Simulation summary

rhombohedral InGaAl₂O₆ (R3), +3% uniaxial strain along [11-20]
functional: SevenNet-0+D3(BJ) (machine-learned potential)
strain energy per atom: 7.275 meV atom⁻¹
uniaxial stress σ (positive in tension): 7.967 GPa

ScCuF4 (R-3m)
functional: GGA-PBE
density: 4.172 g/cm³
average nearest-neighbor distance ⟨d_NN⟩: 2.146 Å
unit cell dimension a: 3.733 Å
lattice parameter c: 18.26 Å
average distance from the Cu site to its 8 nearest neighbors: 2.428 Å

cubic SiC₇ (P4̄3m), -1% biaxial strain in the (001) plane
functional: PET-MAD-S 1.6 (machine-learned potential)
atomic volume: 6.8 Å³ per atom

rhombohedral YInN₂ (R3̄m)
functional: GGA-PBE
harmonic mean of the directional hole effective masses: 0.642 m0
Voigt–Reuss–Hill shear modulus: 76.38 GPa
Young's modulus E in the Hill approximation: 197.1 GPa
c11: 301.9 GPa
c12: 99.17 GPa